HSE gives cesium silver antimony chloride double perovskite a calculated min. direct gap of 3.263 eV.
GW (G₀W₀@r2SCAN) gives ZnHg2PbTe4 (R3m) a calculated min. direct gap of 0.729 eV.